Calculated properties

formula  space group  system  theory  remark  result
hexagonal lanthanum sesquioxide  P-3m1, no. 164  defect pair of an O monovacancy and Zr substituting for La, charge -2, spin 3/2, on the O site with 4 La at a mean 2.39 Å, about C3v symmetry, nucleus: O with 4 La at 2.34 to 2.49 Å, 5.9 Å from the atom with the most spin  DD-PBE0 on HSE06 geometries  -  ¹⁷O Fermi contact term -2.20 MHz; axial component of the ¹⁷O hyperfine tensor, (A∥ − A_iso)/2 -0.23 MHz; ¹⁷O NQCC -0.68 MHz; net spin within the atom's Voronoi cell 0.006 electrons
α-Al2O3  R-3c  Sc on Al's site, charge -1, spin 1/2, about C1 symmetry, nucleus: O with 4 Al at 1.85 to 1.98 Å, 3.31 Å from the atom with the most spin  PBEsol on HSE06 geometries  -  ¹⁷O Fermi contact term -36.7 MHz; axial component of the ¹⁷O hyperfine tensor, (A∥ − A_iso)/2 -0.71 MHz; ¹⁷O NQCC 2.07 MHz; net spin within the atom's Voronoi cell 0.021 electrons
monoclinic hafnium(IV) oxide  P21/c, no. 14  defect pair of an O monovacancy and Sc substituting for Hf, charge 0, spin 1/2, on the O site with 3 Hf at a mean 2.08 Å, about C1 symmetry, nucleus: O with 2 Hf at 2.02 to 2.04 Å and 1 Sc at 2.12 Å, 3.65 Å from the atom with the most spin  PBEsol on HSE06 geometries  -  ¹⁷O Fermi contact term -7.96 MHz; axial component of the ¹⁷O hyperfine tensor, (A∥ − A_iso)/2 -2.10 MHz; ¹⁷O NQCC 0.77 MHz; net spin within the atom's Voronoi cell 0.034 electrons
ordered Hf0.5Zr0.5O2  Pc, no. 7  defect pair of N substituting for O and La substituting for Hf, polar orthorhombic phase, Hf and Zr in alternate (001) planes, charge +1, spin 1/2, on the O site with 2 Hf and 2 Zr at a mean 2.19 Å, about C1 symmetry, nucleus: O with 2 Hf at 2.11 to 2.25 Å and 2 Zr at 2.16 to 2.38 Å, 2.63 Å from the atom with the most spin  HSE06  this charge is never the stable one  ¹⁷O Fermi contact term -2.96 MHz; axial component of the ¹⁷O hyperfine tensor, (A∥ − A_iso)/2 -2.88 MHz; ¹⁷O NQCC 1.10 MHz; η 0.88; net spin within the atom's Voronoi cell 0.015 electrons; p-projected spin magnetization within the atom's PAW sphere 0.013 electrons
magnesium monoxide (MgO)  Fm-3m, no. 225  defect pair of a Mg monovacancy and B substituting for Mg, charge 0, spin 1/2, about Cs symmetry, nucleus: O with 5 Mg at 2.02 to 2.07 Å, 3.06 Å from the atom with the most spin, mean of 2 alike  DD-PBE0 on HSE06 geometries  HSE06, which gave the structure, may spread the hole too far  ¹⁷O Fermi contact term -4.04 MHz; axial component of the ¹⁷O hyperfine tensor, (A∥ − A_iso)/2 -4.57 MHz; ¹⁷O NQCC 1.02 MHz; net spin within the atom's Voronoi cell 0.025 electrons
baddeleyite (zirconium(IV) oxide)  -  Pd substituting for Zr, charge +2, spin 1, about C1 symmetry, nucleus: O with 1 Pd at 2.10 Å and 3 Zr at 2.20 to 2.53 Å, 3.13 Å from the atom with the most spin  HSE06  a lower, rearranged state exists  ¹⁷O Fermi contact term -6.18 MHz; axial component of the ¹⁷O hyperfine tensor, (A∥ − A_iso)/2 -4.65 MHz; ¹⁷O NQCC -5.54 MHz; η 0.28; net spin within the atom's Voronoi cell 0.054 electrons; s-orbital spin population in the atom's PAW sphere 0.002 electrons
monoclinic gallium sesquioxide  -  defect pair of an O interstitial and Zr substituting for Ga, charge 0, spin 1/2, on the Ga site with 6 O at a mean 2.00 Å, about C1 symmetry, nucleus: O with 1 Ga at 2.00 Å, 2 O at 2.05 to 2.19 Å and 1 Zr at 2.08 Å, part of the defect and with the most spin  DD-PBE0 on HSE06 geometries  this charge is never the stable one  ¹⁷O Fermi contact term -36.9 MHz; axial component of the ¹⁷O hyperfine tensor, (A∥ − A_iso)/2 -109 MHz; ¹⁷O NQCC -8.93 MHz; net spin within the atom's Voronoi cell 0.641 electrons
anatase TiO2  I41/amd  Mg on Ti's site next to interstitial H, charge 0, spin 1/2, about Cs symmetry, nucleus: O with 3 Ti at 1.93 to 1.99 Å, 2.71 Å from the atom with the most spin, mean of 2 alike  HSE06  this charge is never the stable one  ¹⁷O Fermi contact term -9.11 MHz; axial component of the ¹⁷O hyperfine tensor, (A∥ − A_iso)/2 -6.27 MHz; ¹⁷O NQCC -1.21 MHz; η 0.73; net spin within the atom's Voronoi cell 0.035 electrons; s-orbital spin population in the atom's PAW sphere 0.001 electrons
α-quartz GeO2  P3121  Y on Ge's site next to interstitial H, charge +1, spin 1/2, about C1 symmetry, nucleus: O with 1 Ge at 1.70 Å and 1 Y at 2.06 Å, 3.0 Å from the atom with the most spin  r2SCAN on HSE06 geometries  a lower, rearranged state exists; in a test radical the isotropic part was over 25% off the all-electron value  ¹⁷O Fermi contact term -8.10 MHz; axial component of the ¹⁷O hyperfine tensor, (A∥ − A_iso)/2 -6.25 MHz
hafnium(IV) silicate (HfSiO4)  I41/amd, no. 141  Ni substituting for Hf, charge -1, spin 3/2, about Cs symmetry, nucleus: O with 1 Si at 1.63 Å, 1 Ni at 2.10 Å and 1 Hf at 2.21 Å, 2.1 Å from the atom with the most spin, mean of 2 alike  DD-PBE0 on HSE06 geometries  -  ¹⁷O Fermi contact term -27.9 MHz; axial component of the ¹⁷O hyperfine tensor, (A∥ − A_iso)/2 -5.30 MHz; net spin within the atom's Voronoi cell 0.086 electrons
quartz (silicon(IV) oxide)  P3221, no. 154  defect pair of S substituting for O and Hf substituting for Si, charge -1, spin 1/2, about C1 symmetry, nucleus: O with 2 Si at 1.60 to 1.64 Å, 3.46 Å from the atom with the most spin  PBEsol on HSE06 geometries  this charge is never the stable one  ¹⁷O Fermi contact term -100 MHz; axial component of the ¹⁷O hyperfine tensor, (A∥ − A_iso)/2 -3.60 MHz; ¹⁷O NQCC -4.96 MHz; net spin within the atom's Voronoi cell 0.067 electrons
wurtzite zinc monoxide  P63mc, no. 186  defect pair of N substituting for O and Cu substituting for Zn, charge +3, spin 1/2, about Cs symmetry, nucleus: O with 4 Zn at 1.91 to 2.10 Å, 4.01 Å from the atom with the most spin  r2SCAN on HSE06 geometries  may be spin-contaminated; in a test radical the isotropic part was over 25% off the all-electron value  ¹⁷O Fermi contact term 5.17 MHz; axial component of the ¹⁷O hyperfine tensor, (A∥ − A_iso)/2 1.42 MHz
zirconium(IV) silicate (ZrSiO4)  I41/amd, no. 141  defect pair of an O monovacancy and La substituting for Zr, charge -2, spin 1/2, about Cs symmetry, nucleus: O with 1 Si at 1.60 Å, 1 Zr at 2.15 Å and 1 La at 2.39 Å, 2.15 Å from the atom with the most spin  DD-PBE0 on HSE06 geometries  -  ¹⁷O Fermi contact term 6.60 MHz; axial component of the ¹⁷O hyperfine tensor, (A∥ − A_iso)/2 -1.75 MHz; ¹⁷O NQCC -3.55 MHz; net spin within the atom's Voronoi cell 0.047 electrons
cubic yttrium sesquioxide  -  defect pair of H at an interstitial site and Hf substituting for Y, charge +1, spin 1/2, on the Y site with 6 O at a mean 2.28 Å, about C1 symmetry, nucleus: O with 4 Y at 2.24 to 2.32 Å and 1 H at 2.55 Å, 2.55 Å from the atom with the most spin  DD-PBE0 on HSE06 geometries  this charge is never the stable one  ¹⁷O Fermi contact term -11.7 MHz; axial component of the ¹⁷O hyperfine tensor, (A∥ − A_iso)/2 -7.57 MHz; ¹⁷O NQCC -1.05 MHz; net spin within the atom's Voronoi cell 0.042 electrons
bixbyite diindium trioxide  -  defect pair of N substituting for O and Ga substituting for In, charge +3, spin 1, on the In site with 6 O at a mean 2.19 Å, about C1 symmetry, nucleus: O with 1 N at 1.25 Å and 2 In at 2.44 to 2.48 Å, 1.25 Å from the atom with the most spin  r2SCAN on HSE06 geometries  the ground state is unsure; in a test radical the isotropic part was over 25% off the all-electron value  ¹⁷O Fermi contact term -41.7 MHz; axial component of the ¹⁷O hyperfine tensor, (A∥ − A_iso)/2 27.7 MHz
rutile tin(IV) oxide  P42/mnm, no. 136  defect pair of Sb substituting for Sn and Ga substituting for Sn, charge +1, spin 1/2, about Cs symmetry, nucleus: O with 1 Ga at 2.16 Å and 2 Sn at 2.18 to 2.21 Å, with the most spin  DD-PBE0 on HSE06 geometries  -  ¹⁷O Fermi contact term -52.5 MHz; axial component of the ¹⁷O hyperfine tensor, (A∥ − A_iso)/2 -131 MHz; ¹⁷O NQCC -13.3 MHz; net spin within the atom's Voronoi cell 0.899 electrons